Simulation summary

DFT (r2SCAN) predicts that ScFeBC [P4/nmm] has a Sc 3d PDOS per atom integrated over occupied states of 1.7, a Sc 3d-band center vs. EF (occupied states) of -2.97 eV, a Fe 3d PDOS per atom integrated over occupied states of 6.8, a Fe 3d-band center vs. EF (occupied states) of -2.50 eV, a B 2p PDOS per atom integrated over occupied states of 2.6 and a C 2p PDOS per atom integrated over occupied states of 3.4.
DFT (r2SCAN) gives Rh₅InS₈ [F4̄3m] an In 5s PDOS per atom integrated over occupied states of 1.0, an In 5s-band center vs. EF (occupied states) of -7.20 eV, an In 5p PDOS per atom integrated over occupied states of 1.6, a Rh 4d PDOS per atom integrated over occupied states of 7.9, a Rh 4d-band center vs. EF (occupied states) of -2.82 eV and a S 3p PDOS per atom integrated over occupied states of 4.4.
DFT (r2SCAN) predicts that GaSc₄SbO [Cmcm] has a Sc 3d PDOS per atom integrated over occupied states of 1.8, a Sc 3d-band center vs. EF (occupied states) of -2.30 eV, a Ga 4s PDOS per atom integrated over occupied states of 1.3, a Ga 4s-band center vs. EF (occupied states) of -6.49 eV, a Ga 4p PDOS per atom integrated over occupied states of 2.9 and a Ga 4p-band center vs. EF (occupied states) of -1.77 eV.
r²SCAN+rVV10 gives GaCa₂Br [P2₁/m] a Ga 4s PDOS per atom integrated over occupied states of 1.4, a Ga 4s-band center vs. EF (occupied states) of -6.14 eV, a Ga 4p PDOS per atom integrated over occupied states of 3.3, a Ga 4p-band center vs. EF (occupied states) of -1.65 eV, a Br 4p PDOS per atom integrated over occupied states of 5.7 and a Br 4p-band center vs. EF (occupied states) of -6.33 eV.
r²SCAN+rVV10 predicts that C₁₂H₁₃ClN₂OS [P1̄] has a N 2p PDOS per atom integrated over occupied states of 3.5, a normalized first moment of the occupied N 2p projected density of states about the VBM of -5.81 eV, a S 3p PDOS per atom integrated over occupied states of 4.4, a normalized first moment of the occupied S 3p projected density of states about the VBM of -1.10 eV, a Cl 3p PDOS per atom integrated over occupied states of 5.1 and a normalized first moment of the occupied Cl 3p projected density of states about the VBM of -3.35 eV.
DFT (r2SCAN) predicts that Ni₅Co₂La₄ [P2/m] has a La 5d PDOS per atom integrated over occupied states of 2.4, a La 5d-band center vs. EF (occupied states) of -2.38 eV, a La 4f PDOS per atom integrated over occupied states of 0.2, a La 4f-band center vs. EF (occupied states) of -1.65 eV, a Co 3d PDOS per atom integrated over occupied states of 7.8 and a Co 3d-band center vs. EF (occupied states) of -2.23 eV.
r²SCAN+rVV10 gives C₁₀H₁₈CuN₂O₈ [P2₁/c] a C 2p PDOS per atom integrated over occupied states of 2.5, a normalized first moment of the occupied C 2p projected density of states about the VBM of -5.99 eV, an O 2p PDOS per atom integrated over occupied states of 4.8 and a normalized first moment of the occupied O 2p projected density of states about the VBM of -4.62 eV.
DFT (r2SCAN) predicts that MgNi2P [Pnma] has a Ni 3d PDOS per atom integrated over occupied states of 8.9, a Ni 3d-band center vs. EF (occupied states) of -2.25 eV, a P 3p PDOS per atom integrated over occupied states of 4.1 and a P 3p-band center vs. EF (occupied states) of -5.43 eV.
r²SCAN+rVV10 gives EuGeBr₄ [C2] a Eu 5d PDOS per atom integrated over occupied states of 1.1, a Eu 4f PDOS per atom integrated over occupied states of 7.0, a normalized first moment of the occupied Eu 4f projected density of states about the VBM of -0.11 eV, a Ge 4s PDOS per atom integrated over occupied states of 1.8, a normalized first moment of the occupied Ge 4s projected density of states about the VBM of -8.33 eV and a Ge 4p PDOS per atom integrated over occupied states of 1.6.
r²SCAN+rVV10 predicts that C₉H₁₄O₄S [P1̄] has a C 2p PDOS per atom integrated over occupied states of 2.9, a normalized first moment of the occupied C 2p projected density of states about the VBM of -4.66 eV, a H 1s PDOS per atom integrated over occupied states of 0.7, a normalized first moment of the occupied H 1s projected density of states about the VBM of -5.23 eV, an O 2p PDOS per atom integrated over occupied states of 4.6 and a normalized first moment of the occupied O 2p projected density of states about the VBM of -3.86 eV.
DFT (r2SCAN) gives CrVAs₄ [Cm] an As 4p PDOS per atom integrated over occupied states of 3.4 and an As 4p-band center vs. EF (occupied states) of -3.68 eV.
DFT (r2SCAN) predicts that AlLaSi₂ [Pnma] has a La 5d PDOS per atom integrated over occupied states of 2.3, a La 5d-band center vs. EF (occupied states) of -2.79 eV, a La 4f PDOS per atom integrated over occupied states of 0.2, a La 4f-band center vs. EF (occupied states) of -1.47 eV, an Al 3p PDOS per atom integrated over occupied states of 1.9 and an Al 3p-band center vs. EF (occupied states) of -4.79 eV.